DFT results

Ga2STe2 (space group Imm2), at 4 GPa
functional: HSE12
theoretical band gap: 2.14 eV